Relaxed structures from a DFT study of Si on Al's site near the interface of amorphous Al2O3 on amorphous SiO2

They can include metastable forms and reference structures, such as a clean host or a free molecule. Learned potentials proposed many of the starting structures, and made any amorphous part.

A periodic cell (Al51O148Si36, charge +1), relaxed in r2SCAN:
235
Lattice="11 0 0 0 11 0 0 0 24.3453" pbc="T T T"
Al 5.426 1.046 0.083
Al 2.502 2.839 0.062
O 0.948 2.024 0.24
Si 7.017 7.492 0.23
O 3.854 8.951 0.233
Si 8.767 5.215 0.346
O 4.159 2.225 0.398
O 3.01 6.122 0.461
Al 5.898 4.869 0.582
Al 10.51 2.911 0.8
O 2.269 10.731 0.798
Al 0.542 0.45 1.02
O 7.549 4.394 1.095
O 5.973 6.597 1.161
Al 9.812 7.784 1.167
O 8.053 8.361 1.194
O 9.77 1.403 1.335
O 9.418 6.083 1.59
O 1.834 8.13 1.567
Al 3.762 10.182 1.604
O 5.148 0.27 1.715
O 2.587 3.5 1.732
Si 2.356 6.57 1.857
Al 4.168 2.903 2.115
O 5.359 4.145 2.075
O 10.88 3.645 2.372
Al 8.558 1.259 2.605
O 1.203 5.696 2.574
O 10.53 8.482 2.563
O 0.512 10.873 2.71
Al 7.409 9.109 2.815
O 7.517 10.853 2.764
Al 10.212 5.208 2.899
Al 5.367 6.846 2.883
O 5.784 8.515 2.924
Al 1.232 9.243 2.925
O 7.106 2.298 2.999
Al 7.067 4.154 2.963
Al 1.51 3.715 3.096
O 3.535 6.604 3.103
O 3.053 9.875 3.183
Al 5.938 0.898 3.251
O 4.409 2.034 3.626
O 8.691 4.47 3.639
O 1.624 2.055 3.877
O 6.281 5.667 3.874
O 8.394 8.364 4.048
Al 0.283 0.956 4.083
O 9.541 1.377 4.059
O 10.271 6.222 4.299
Al 10.198 7.968 4.318
O 2.637 4.196 4.375
O 0.974 8.538 4.523
Al 3.854 10.305 4.692
O 5.545 10.849 4.654
Al 2.974 5.838 4.81
Al 3.114 2.392 4.953
Al 9.133 5.18 5.32
Al 9.351 2.32 5.541
O 10.861 3.18 5.493
O 0.23 10.911 5.545
O 2.962 0.562 5.577
O 3.55 8.816 5.621
Al 6.205 5.966 5.715
O 4.387 5.749 5.768
Al 7.888 8.211 5.773
O 7.991 6.385 5.924
O 8.353 3.666 6.04
Al 1.857 8.355 6.005
O 6.103 7.747 6.145
O 7.98 10.029 6.08
Al 6.516 0.036 6.201
O 1.97 6.617 6.16
O 9.832 8.317 6.166
O 6.583 1.693 6.513
Al 9.689 10.395 6.505
Al 1.609 0.169 6.632
O 3.501 3.013 6.62
O 10.29 5.46 6.702
O 9.426 1.187 6.853
Al 4.731 8.539 6.899
Al 10.988 3.915 7.048
O 6.079 4.619 6.966
Al 7.08 3.193 7.134
Al 4.325 4.573 7.234
O 5.603 10.02 7.246
O 1.697 9.53 7.373
Al 9.82 6.894 7.617
O 1.276 1.473 7.732
O 1.557 4.246 7.682
Al 1.842 5.95 7.912
Al 2.531 2.822 8.25
O 10.164 10.437 8.232
O 3.571 5.887 8.317
Al 10.513 1.301 8.386
O 10.127 3.107 8.391
O 0.445 6.977 8.459
O 8.768 8.117 8.513
O 4 8.773 8.526
O 8.7 5.687 8.719
O 7.336 3.303 8.93
O 4.252 3.589 8.919
Al 2.439 9.412 9.034
Al 5.723 9.628 8.994
Al 8.966 4.044 9.343
Al 8.953 9.693 9.271
O 7.342 10.392 9.324
Al 7.738 6.995 9.389
O 6.218 7.92 9.584
O 5.074 0.144 9.702
Al 5.809 3.642 9.821
O 1.925 2.751 9.936
O 2.444 10.898 9.961
Al 3.718 5.363 10.124
O 1.761 5.485 10.107
O 10.847 1.036 10.207
Al 0.668 6.908 10.244
O 1.886 8.236 10.303
O 5.6 5.291 10.365
Al 6.685 0.659 10.512
Al 1.596 1.265 10.83
O 8.307 1.254 10.914
O 9.785 4.176 10.88
O 9.514 9.885 10.885
O 5.914 2.414 11.1
O 7.766 6.74 11.12
O 3.994 6.892 11.097
Al 4.045 10.864 11.102
Si 9.655 0.435 11.237
Al 5.849 6.98 11.188
O 10.295 7.28 11.162
Al 1.508 3.982 11.25
Si 2.936 8.013 11.613
O 3.319 4.181 11.655
O 3.695 9.353 11.852
O 5.822 10.932 11.936
O 3.095 1.01 12.062
Si 9.036 7.089 12.135
O 0.95 2.403 12.199
O 7.6 3.988 12.213
Si 9.178 4.309 12.381
O 0.904 5.02 12.544
Si 6.443 2.973 12.592
O 10.187 0.659 12.746
O 5.984 7.805 12.727
O 2.002 7.42 12.768
O 9.256 5.772 13.039
O 8.554 8.261 13.13
Si 10.8 2.049 13.331
O 5.316 3.89 13.306
Si 3.711 4.052 13.256
O 9.744 3.235 13.415
Si 6.1 0.255 13.501
O 6.869 1.702 13.504
Si 1.647 6.017 13.543
Si 3.249 1.136 13.699
Si 7.048 8.41 13.765
O 3.119 2.722 13.993
O 3.076 5.338 14.011
O 6.876 10.009 14.127
O 4.661 0.528 14.181
O 2.14 0.239 14.44
O 0.692 6.421 14.756
O 0.197 1.804 14.871
O 6.95 7.631 15.179
Si 1.062 0.643 15.582
O 0.197 10.378 16.041
Si 0.01 6.492 16.198
O 9.828 5.394 16.395
O 10.402 7.967 16.479
Si 6.858 7.774 16.778
O 1.823 1.23 16.863
O 7.136 9.363 17.117
Si 10.719 9.368 17.211
O 1.164 6.21 17.28
O 5.419 7.256 17.302
O 7.819 6.676 17.477
O 8.117 1.155 17.551
Si 8.843 5.458 17.689
O 1.729 3.663 17.76
O 8.171 3.962 17.902
Si 7.948 10.527 17.937
O 3.229 8.306 17.95
O 9.451 9.972 17.991
Si 1.929 2.129 18.177
Si 1.889 5.186 18.271
O 3.442 5.642 18.271
Si 4.221 7.074 18.334
O 0.799 9.179 18.385
Si 8.076 2.47 18.564
O 3.39 1.924 18.853
O 9.743 5.978 18.943
Si 2.25 9.016 19.014
O 0.861 1.58 19.3
O 6.716 2.209 19.441
O 7.178 10.587 19.361
O 2.819 10.446 19.454
O 9.257 2.42 19.703
O 1.145 5.241 19.725
O 4.657 7.196 19.911
Si 3.455 0.802 20.023
Si 6.495 0.783 20.201
Si 10.675 5.716 20.233
O 2.251 8.048 20.321
O 4.944 0.542 20.469
Si 0.932 1.361 20.916
Si 9.628 3.092 21.139
O 9.804 4.665 21.083
Si 3.587 7.54 21.09
O 2.525 1.325 21.277
O 10.886 6.895 21.291
O 0.306 0.002 21.539
O 0.068 2.518 21.624
O 7.129 0.692 21.664
O 4.225 8.758 21.943
O 3.288 6.312 22.088
O 8.475 2.819 22.24
O 9.878 9.018 22.252
Si 10.962 7.827 22.576
Si 10.352 10.466 22.729
Si 7.92 1.424 22.832
O 1.469 8.357 22.877
O 9.19 0.477 23.145
O 2.45 4.085 23.249
Si 4.867 9.265 23.299
O 5.035 10.833 23.31
Si 3.414 5.353 23.368
O 4.96 4.899 23.533
O 6.26 8.46 23.583
O 7.883 6.312 23.832
O 10.468 7.265 24.015
O 7.01 1.665 24.141
O 9.832 4.17 24.174
O 0.116 10.191 24.188
Al 1.939 9.152 24.314

A periodic cell (Al51O148Si36, charge +1), relaxed in r2SCAN:
235
Lattice="11 0 0 0 11 0 0 0 24.3453" pbc="T T T"
Al 5.418 1.03 0.098
Al 2.489 2.819 0.084
Si 7.048 7.468 0.23
O 0.955 1.981 0.259
O 3.949 8.887 0.27
O 4.129 2.181 0.417
Si 8.814 5.215 0.364
O 3.017 6.086 0.467
Al 5.941 4.843 0.569
O 2.199 10.564 0.726
Al 10.521 2.894 0.807
Al 0.489 0.373 0.927
O 7.591 4.378 1.095
O 5.996 6.574 1.154
Al 9.82 7.799 1.167
O 8.057 8.354 1.199
O 9.71 1.407 1.263
O 9.437 6.094 1.613
O 1.876 8.05 1.598
Al 3.741 10.18 1.591
O 5.129 0.25 1.724
O 2.583 3.487 1.754
Si 2.382 6.49 1.891
Al 4.17 2.897 2.124
O 5.381 4.119 2.054
O 10.884 3.609 2.388
Al 8.546 1.253 2.569
O 1.217 5.646 2.613
O 10.552 8.477 2.56
O 0.512 10.862 2.647
Al 7.41 9.097 2.82
O 7.509 10.842 2.756
Al 10.227 5.187 2.909
Al 5.389 6.812 2.885
O 5.796 8.48 2.945
Al 1.237 9.228 2.902
O 7.105 2.284 3.013
Al 7.084 4.135 2.966
Al 1.504 3.678 3.131
O 3.563 6.543 3.116
O 3.044 9.884 3.171
Al 5.939 0.884 3.255
O 4.414 2.022 3.63
O 8.705 4.453 3.64
O 1.623 2.023 3.912
O 6.291 5.63 3.878
Al 0.286 0.912 4.034
O 9.559 1.377 4.014
O 8.412 8.363 4.045
O 10.284 6.213 4.304
Al 10.213 7.958 4.318
O 2.653 4.162 4.394
O 0.992 8.526 4.51
Al 3.86 10.286 4.687
O 5.548 10.833 4.653
Al 2.982 5.805 4.832
Al 3.129 2.369 4.97
Al 9.157 5.163 5.326
O 10.832 3.28 5.441
Al 9.364 2.342 5.486
O 0.24 10.89 5.511
O 2.981 0.542 5.585
O 3.557 8.795 5.611
Al 6.222 5.947 5.721
O 4.4 5.734 5.78
Al 7.898 8.2 5.77
O 8.003 6.373 5.911
O 8.342 3.654 6.029
Al 1.863 8.338 6
O 6.114 7.729 6.15
O 7.982 10.024 6.073
Al 6.514 0.024 6.204
O 1.977 6.601 6.17
O 9.842 8.317 6.164
O 6.574 1.676 6.533
Al 9.692 10.399 6.477
Al 1.609 0.156 6.616
O 3.518 2.996 6.635
O 10.287 5.472 6.725
O 9.461 1.203 6.796
Al 4.735 8.518 6.895
Al 10.992 3.927 7.037
O 6.09 4.61 6.981
Al 7.087 3.177 7.136
Al 4.337 4.566 7.249
O 5.602 10.001 7.243
O 1.696 9.52 7.364
Al 9.822 6.903 7.63
O 1.274 1.471 7.705
O 1.565 4.24 7.673
Al 1.847 5.942 7.938
Al 2.535 2.813 8.244
O 10.147 10.451 8.208
O 3.582 5.887 8.324
Al 10.514 1.305 8.36
O 10.128 3.109 8.374
O 0.448 6.983 8.472
O 8.755 8.12 8.508
O 3.999 8.76 8.52
O 8.696 5.694 8.735
O 7.347 3.296 8.932
O 4.26 3.596 8.932
Al 2.438 9.399 9.028
Al 5.716 9.623 8.994
Al 8.941 9.702 9.249
Al 8.972 4.045 9.337
O 7.333 10.402 9.308
Al 7.734 7.001 9.405
O 6.216 7.93 9.615
O 5.066 0.138 9.7
Al 5.823 3.647 9.823
O 1.927 2.739 9.926
O 2.438 10.884 9.957
Al 3.735 5.359 10.128
O 1.766 5.48 10.092
O 10.844 1.034 10.186
Al 0.671 6.904 10.257
O 1.896 8.226 10.31
O 5.617 5.295 10.375
Al 6.68 0.661 10.505
Al 1.591 1.254 10.822
O 8.305 1.252 10.904
O 9.792 4.172 10.875
O 9.509 9.881 10.862
O 5.915 2.413 11.097
O 7.773 6.755 11.139
O 4.004 6.882 11.12
Al 4.043 10.856 11.103
Si 9.653 0.43 11.216
Al 1.512 3.973 11.239
Al 5.86 6.984 11.224
O 10.303 7.282 11.181
Si 2.942 8.006 11.623
O 3.32 4.173 11.65
O 3.707 9.345 11.858
O 5.825 10.93 11.933
O 3.09 1 12.058
O 0.948 2.395 12.189
O 7.603 3.988 12.206
Si 9.044 7.092 12.154
Si 9.182 4.304 12.376
O 0.906 5.02 12.524
Si 6.444 2.975 12.588
O 10.188 0.646 12.724
O 2.002 7.417 12.775
O 6.003 7.782 12.784
O 9.26 5.763 13.042
O 8.569 8.256 13.161
Si 10.796 2.033 13.318
O 5.315 3.89 13.302
Si 3.709 4.043 13.252
O 9.745 3.224 13.405
Si 6.103 0.259 13.497
O 6.869 1.706 13.501
Si 1.644 6.007 13.537
Si 3.246 1.126 13.696
Si 7.068 8.419 13.807
O 3.117 2.713 13.986
O 3.07 5.327 14.007
O 6.89 10.026 14.13
O 4.661 0.523 14.175
O 2.139 0.224 14.435
O 0.679 6.392 14.746
O 0.179 1.769 14.858
O 6.994 7.712 15.26
Si 1.052 0.617 15.573
O 0.209 10.344 16.05
Si 10.994 6.482 16.186
O 9.816 5.388 16.413
O 10.355 7.951 16.428
O 1.801 1.222 16.849
Si 6.867 7.806 16.861
Si 10.698 9.325 17.198
O 1.156 6.221 17.27
O 5.428 7.232 17.324
O 7.091 9.383 17.308
O 7.833 6.699 17.538
O 8.147 1.157 17.587
O 1.696 3.664 17.697
Si 8.86 5.479 17.727
O 8.21 3.979 17.949
O 3.23 8.269 17.957
O 9.463 9.957 18.005
Si 7.978 10.554 18.053
Si 1.876 2.138 18.153
Si 1.876 5.172 18.242
O 3.435 5.612 18.257
Si 4.22 7.039 18.34
O 0.753 9.023 18.369
Si 8.037 2.484 18.58
O 3.327 1.933 18.848
O 9.78 6.015 18.961
Si 2.21 8.957 18.993
O 0.79 1.614 19.27
O 6.575 2.257 19.281
O 2.671 10.443 19.346
O 7.338 10.722 19.548
O 1.151 5.19 19.705
O 9.112 2.374 19.822
Si 3.384 0.743 19.946
O 4.652 7.154 19.921
O 4.889 0.372 20.245
Si 6.395 0.897 20.163
Si 10.698 5.683 20.245
O 2.261 8.042 20.337
Si 0.877 1.338 20.881
O 9.766 4.65 21.056
Si 3.59 7.513 21.098
O 2.473 1.222 21.233
Si 9.621 3.082 21.198
O 10.988 6.793 21.355
O 0.145 0.026 21.475
O 0.097 2.546 21.61
O 6.718 1.211 21.691
O 4.229 8.723 21.97
O 3.288 6.294 22.109
O 9.881 8.925 22.141
O 8.589 2.817 22.415
Si 10.979 7.806 22.578
Si 10.174 10.423 22.63
O 8.818 0.245 22.84
Si 7.793 1.48 22.833
O 1.474 8.37 22.887
O 2.465 4.049 23.254
Si 4.925 9.226 23.3
O 5.064 10.794 23.332
Si 3.43 5.314 23.372
O 4.979 4.87 23.533
O 6.313 8.419 23.547
O 7.92 6.293 23.837
O 10.49 7.276 24.029
O 10.832 10.262 24.117
O 6.999 1.674 24.227
O 9.921 4.211 24.206
Al 2.116 8.934 24.337

A periodic cell (Al51O148Si36, net moment 1 μB), relaxed in r2SCAN:
235
Lattice="11 0 0 0 11 0 0 0 24.3453" pbc="T T T"
Al 5.432 1.072 0.079
Al 2.469 2.841 0.06
O 0.925 2.012 0.211
Si 7.044 7.505 0.223
O 3.958 8.963 0.225
O 4.118 2.206 0.375
Si 8.793 5.251 0.37
O 2.993 6.127 0.435
Al 5.913 4.876 0.567
O 2.158 10.581 0.686
Al 10.491 2.925 0.773
Al 0.446 0.397 0.878
O 7.568 4.415 1.088
O 5.989 6.61 1.14
O 9.683 1.434 1.231
Al 9.813 7.821 1.173
O 8.057 8.392 1.188
O 9.417 6.124 1.619
O 1.887 8.084 1.586
Al 3.712 10.241 1.572
O 5.121 0.288 1.696
O 2.567 3.499 1.729
Si 2.374 6.515 1.876
O 5.358 4.143 2.043
Al 4.157 2.909 2.104
O 10.867 3.632 2.361
Al 8.535 1.287 2.556
O 1.2 5.668 2.582
O 10.551 8.498 2.557
O 0.486 10.892 2.609
O 7.497 10.877 2.745
Al 7.406 9.133 2.813
Al 10.218 5.209 2.906
Al 5.383 6.85 2.88
O 5.793 8.518 2.933
Al 1.225 9.261 2.888
O 7.094 2.317 3.002
Al 7.064 4.163 2.971
Al 1.49 3.7 3.108
O 3.56 6.56 3.09
Al 5.928 0.916 3.244
O 3.021 9.941 3.153
O 4.396 2.042 3.619
O 8.694 4.476 3.638
O 1.601 2.054 3.905
O 6.276 5.658 3.873
Al 0.275 0.93 4.011
O 9.553 1.415 3.997
O 8.409 8.397 4.039
O 10.273 6.24 4.3
Al 10.206 7.987 4.318
O 2.644 4.186 4.372
O 0.975 8.571 4.505
O 5.538 10.869 4.649
Al 3.843 10.336 4.673
Al 2.971 5.833 4.811
Al 3.114 2.408 4.963
Al 9.145 5.189 5.323
O 10.808 3.329 5.443
Al 9.349 2.375 5.473
O 0.227 10.927 5.505
O 2.97 0.59 5.584
O 3.544 8.846 5.601
Al 6.202 5.973 5.717
O 4.38 5.753 5.782
Al 7.879 8.226 5.759
O 7.985 6.399 5.904
O 8.323 3.681 6.033
Al 1.856 8.376 5.988
O 6.096 7.758 6.135
O 7.967 10.052 6.072
Al 6.498 0.055 6.203
O 1.958 6.635 6.155
O 9.823 8.338 6.172
Al 9.677 10.432 6.468
Al 1.598 0.195 6.611
O 6.545 1.701 6.571
O 3.488 3.04 6.642
O 10.266 5.507 6.73
O 9.447 1.236 6.786
Al 4.719 8.55 6.884
Al 10.966 3.96 7.045
O 6.075 4.646 6.999
Al 7.068 3.207 7.144
O 5.597 10.024 7.247
Al 4.32 4.599 7.253
O 1.678 9.555 7.362
Al 9.806 6.939 7.631
O 1.251 1.504 7.712
O 1.532 4.279 7.696
Al 1.829 5.989 7.891
Al 2.51 2.849 8.247
O 10.122 10.486 8.207
O 3.549 5.911 8.337
Al 10.49 1.334 8.354
O 10.106 3.136 8.384
O 0.432 6.997 8.486
O 8.75 8.144 8.533
O 3.991 8.787 8.525
O 8.682 5.721 8.748
O 7.33 3.323 8.948
O 4.238 3.631 8.951
Al 2.42 9.414 9.02
Al 5.701 9.642 8.995
Al 8.952 4.073 9.346
Al 8.927 9.731 9.252
O 7.317 10.423 9.321
Al 7.719 7.026 9.417
O 6.204 7.956 9.648
O 5.05 0.157 9.71
Al 5.804 3.667 9.835
O 1.91 2.766 9.936
O 2.417 10.891 9.97
Al 3.711 5.379 10.136
O 10.822 1.06 10.191
O 1.752 5.497 10.16
Al 0.661 6.919 10.262
O 1.884 8.246 10.321
O 5.599 5.311 10.405
Al 6.662 0.676 10.513
Al 1.574 1.273 10.812
O 8.283 1.267 10.932
O 9.755 4.189 10.896
O 9.498 9.9 10.867
O 5.902 2.43 11.114
O 3.994 6.905 11.133
Al 4.019 10.86 11.098
Si 9.638 0.45 11.223
O 7.768 6.774 11.155
Al 5.848 6.997 11.242
O 10.309 7.295 11.218
Al 1.506 3.991 11.265
Si 2.924 8.022 11.633
O 3.311 4.178 11.68
O 3.678 9.366 11.892
O 5.812 10.93 11.941
O 3.095 1.034 12.042
O 0.936 2.401 12.195
Si 9.037 7.105 12.171
O 7.577 4.004 12.258
Si 9.158 4.318 12.398
Si 6.424 2.976 12.61
O 0.897 4.997 12.589
O 10.173 0.661 12.736
O 1.997 7.413 12.789
O 5.994 7.765 12.825
O 9.247 5.777 13.066
O 8.559 8.266 13.188
Si 10.785 2.048 13.322
O 5.295 3.875 13.343
Si 3.692 4.04 13.277
O 9.73 3.235 13.421
Si 6.077 0.255 13.505
O 6.845 1.701 13.52
Si 1.647 6.01 13.562
Si 3.223 1.125 13.678
Si 7.058 8.419 13.837
O 3.089 2.706 14.006
O 3.071 5.328 14.042
O 4.629 0.517 14.18
O 6.858 10.024 14.154
O 2.091 0.201 14.361
O 0.705 6.422 14.785
O 0.181 1.793 14.864
O 7.006 7.729 15.306
Si 1.057 0.621 15.538
O 0.171 10.4 16.074
Si 0.028 6.49 16.226
O 9.82 5.428 16.433
O 10.427 7.97 16.495
O 1.92 1.21 16.753
Si 6.865 7.797 16.907
Si 10.71 9.371 17.235
O 1.164 6.153 17.313
O 5.437 7.161 17.34
O 7.06 9.374 17.384
O 8.173 1.144 17.587
O 7.86 6.721 17.595
O 1.609 3.584 17.74
Si 8.882 5.49 17.758
O 8.242 3.981 17.927
O 3.143 8.057 17.861
O 9.444 9.932 18.049
Si 1.869 2.047 18.112
Si 7.968 10.556 18.097
Si 1.866 5.086 18.277
O 3.448 5.468 18.271
Si 4.203 6.917 18.32
O 0.802 9.159 18.39
Si 8.059 2.49 18.558
O 3.287 1.922 18.891
Si 2.285 8.924 18.904
O 9.792 5.972 19.021
O 0.77 1.346 19.116
O 3.017 10.335 19.073
O 6.568 2.299 19.197
O 7.329 10.786 19.587
O 1.16 5.142 19.745
O 9.112 2.372 19.818
Si 3.419 0.649 19.889
O 4.617 7.125 19.893
Si 6.411 1.004 20.174
Si 10.71 5.624 20.307
O 2.28 8.118 20.315
O 4.916 0.489 20.357
Si 0.821 1.189 20.748
O 2.372 0.863 21.132
O 9.764 4.591 21.12
Si 3.591 7.547 21.086
Si 9.748 3.003 21.182
O 0.31 2.593 21.342
O 10.833 0.102 21.403
O 0.041 6.722 21.413
O 6.793 1.492 21.641
O 4.268 8.757 21.927
O 3.269 6.335 22.093
O 9.884 8.851 22.099
O 8.974 2.502 22.511
Si 0.011 7.793 22.591
Si 10.013 10.368 22.601
Si 7.831 1.409 22.85
O 8.531 10.958 22.831
O 1.486 8.416 22.858
O 2.464 4.074 23.227
Si 4.954 9.278 23.265
O 5.15 10.842 23.272
Si 3.418 5.347 23.355
O 4.971 4.917 23.512
O 6.318 8.438 23.519
O 7.934 6.342 23.828
O 10.75 10.331 24.046
O 10.542 7.308 24.059
O 7.02 1.718 24.21
O 9.897 4.261 24.189
Al 2.136 8.941 24.321

A periodic cell (Al51O148Si36, net moment 1 μB), relaxed in r2SCAN:
235
Lattice="11 0 0 0 11 0 0 0 24.3453" pbc="T T T"
Al 2.55 3.014 0.012
Al 5.358 1.092 0.123
O 3.086 6.163 0.116
O 3.82 9.039 0.127
Si 7.082 7.606 0.176
Si 8.938 5.416 0.316
O 1.046 2.249 0.44
Al 6.087 4.926 0.438
O 4.065 2.252 0.515
O 2.364 10.963 0.685
Al 0.644 0.57 0.965
Al 10.595 3.067 1
O 7.72 4.522 1.066
O 6.034 6.625 1.062
Al 0.065 7.346 1.198
O 1.485 8.512 1.173
O 7.86 8.574 1.153
O 9.811 1.54 1.381
Al 3.716 10.2 1.529
O 2.738 4.047 1.586
Si 2.616 5.734 1.604
O 9.53 6.255 1.58
O 5.134 0.258 1.724
O 5.507 4.116 1.898
O 1.068 6.026 1.934
Al 4.152 3.098 2.128
Al 8.561 1.268 2.596
O 10.97 3.766 2.622
O 10.598 8.315 2.62
O 0.499 10.811 2.594
O 3.674 6.284 2.717
Al 5.381 6.802 2.758
Al 1.217 9.149 2.833
Al 7.418 9.08 2.77
O 7.518 10.872 2.823
Al 7.095 4.188 2.877
Al 10.127 5.307 2.892
O 7.131 2.322 3.016
O 5.797 8.448 3.077
O 3.032 9.812 3.108
Al 5.955 0.902 3.214
O 4.354 2.142 3.596
O 8.678 4.519 3.647
O 6.242 5.612 3.828
Al 0.229 0.669 4.059
O 9.585 1.377 4.063
O 1.526 1.848 4.089
Al 0.899 3.466 4.073
O 8.431 8.402 4.064
Al 10.216 7.956 4.317
O 10.358 6.179 4.362
O 2.433 4.131 4.511
O 0.947 8.654 4.572
Al 3.852 10.216 4.62
O 5.5 10.895 4.635
Al 2.772 5.864 4.883
Al 3.159 2.3 4.987
Al 9.097 5.205 5.333
Al 9.31 2.291 5.54
O 10.819 3.316 5.486
O 3.003 0.483 5.583
Al 6.113 5.953 5.642
O 3.55 8.806 5.639
O 0.18 10.844 5.609
O 4.286 5.678 5.745
Al 7.84 8.192 5.737
O 7.915 6.372 5.85
Al 1.863 8.317 6
O 8.378 3.66 6.066
O 7.949 10.016 6.107
Al 6.482 0.026 6.171
O 6.06 7.716 6.196
O 9.786 8.285 6.237
O 1.91 6.648 6.439
O 6.635 1.682 6.475
Al 1.618 0.131 6.622
Al 9.657 10.334 6.552
O 3.498 2.954 6.654
O 10.208 5.486 6.761
O 9.466 1.189 6.852
O 6.042 4.605 6.931
Al 4.709 8.55 6.92
Al 7.054 3.199 7.113
Al 10.942 3.986 7.133
Al 4.291 4.569 7.224
O 5.59 10.033 7.265
O 1.69 9.517 7.398
O 1.266 1.453 7.722
O 1.54 4.239 7.718
Al 9.807 6.945 7.666
Al 1.833 5.946 8.094
Al 2.524 2.8 8.258
O 10.115 10.442 8.281
Al 10.509 1.288 8.391
O 10.099 3.107 8.418
O 3.598 5.856 8.384
O 0.358 6.929 8.595
O 8.749 8.121 8.602
O 3.999 8.789 8.565
O 8.607 5.68 8.735
O 7.301 3.278 8.922
O 4.243 3.559 8.944
Al 2.421 9.405 9.043
Al 5.697 9.643 9.014
Al 8.919 9.699 9.331
Al 8.909 4.05 9.351
Al 7.689 6.996 9.42
O 7.312 10.402 9.377
O 6.188 7.938 9.649
O 5.049 0.165 9.729
Al 5.793 3.632 9.827
O 1.909 2.745 9.948
O 2.416 10.886 9.991
O 1.769 5.492 10.118
O 10.825 1.052 10.228
Al 3.748 5.354 10.16
Al 0.645 6.909 10.34
O 1.891 8.222 10.331
O 5.612 5.28 10.408
Al 6.659 0.674 10.543
Al 1.572 1.264 10.846
O 8.281 1.28 10.95
O 9.715 4.208 10.894
O 9.489 9.912 10.938
O 5.894 2.429 11.133
Al 4.016 10.866 11.118
O 7.758 6.764 11.161
O 3.997 6.877 11.158
Al 5.848 6.992 11.244
Si 9.632 0.464 11.265
Al 1.508 3.984 11.258
O 10.302 7.329 11.266
Si 2.939 8.013 11.64
O 3.302 4.177 11.686
O 3.698 9.353 11.879
O 5.793 10.948 11.968
O 3.061 1.007 12.085
O 0.932 2.432 12.209
Si 9.016 7.121 12.183
O 7.556 4.016 12.274
Si 9.132 4.343 12.403
O 0.878 5.061 12.517
Si 6.404 2.99 12.628
O 10.171 0.697 12.771
O 1.997 7.435 12.798
O 5.983 7.804 12.796
O 9.218 5.797 13.081
O 8.548 8.315 13.152
Si 10.782 2.089 13.344
Si 3.672 4.049 13.291
O 9.725 3.272 13.424
O 5.275 3.898 13.353
Si 6.061 0.271 13.532
O 6.823 1.72 13.545
Si 1.608 6.032 13.555
Si 3.206 1.128 13.722
Si 7.054 8.444 13.806
O 3.081 2.715 14.018
O 3.017 5.327 14.042
O 4.616 0.523 14.211
O 6.847 10.038 14.166
O 2.081 0.237 14.448
O 0.638 6.434 14.755
O 0.186 1.864 14.882
O 7.054 7.685 15.227
Si 1.025 0.687 15.599
O 0.109 10.47 16.083
Si 10.948 6.539 16.196
O 9.742 5.468 16.38
O 10.358 8.027 16.453
O 1.839 1.288 16.838
Si 6.843 7.818 16.814
O 5.369 7.247 17.149
O 7.054 9.405 17.217
Si 10.652 9.415 17.225
O 1.091 6.25 17.286
O 8.117 1.189 17.625
O 7.776 6.733 17.572
O 1.642 3.715 17.738
Si 8.783 5.481 17.698
O 8.097 3.991 17.849
O 3.146 8.275 17.765
O 9.383 9.968 18.041
Si 7.894 10.57 18.028
Si 1.835 2.182 18.168
O 3.407 5.667 18.235
Si 4.187 7.104 18.208
Si 1.845 5.23 18.266
O 0.759 9.209 18.364
Si 8.004 2.539 18.594
O 3.247 2.015 18.941
Si 2.251 9.019 18.881
O 9.705 5.888 18.959
O 0.701 1.584 19.192
O 2.9 10.451 19.183
O 6.583 2.29 19.36
O 7.121 10.686 19.449
O 1.142 5.291 19.732
O 4.718 7.354 19.733
O 9.121 2.585 19.795
Si 3.345 0.768 19.979
Si 6.38 0.913 20.215
Si 10.673 5.775 20.243
O 2.312 8.088 20.202
O 4.835 0.621 20.477
Si 0.716 1.262 20.795
Si 3.675 7.633 20.962
O 10.834 7.1 21.108
O 2.284 1.032 21.2
Si 9.623 3.181 21.233
O 9.906 4.746 21.215
O 10.84 10.986 21.259
O 0.052 2.495 21.593
O 6.998 1.016 21.666
O 3.475 6.308 21.846
O 4.219 8.869 21.846
O 8.542 2.918 22.404
Si 10.977 7.853 22.523
O 9.772 8.976 22.485
O 1.423 8.566 22.684
Si 10.179 10.509 22.675
Si 7.839 1.548 22.906
O 2.664 4.035 23.005
Si 3.605 5.341 23.123
O 8.967 0.43 23.175
Si 4.891 9.301 23.238
O 5.12 10.873 23.301
O 5.139 4.875 23.377
O 6.215 8.388 23.42
O 7.977 6.417 23.78
O 10.712 6.978 23.852
O 0.254 10.57 23.914
Al 1.91 9.437 24.093
O 6.911 1.812 24.198
O 10.006 4.285 24.29
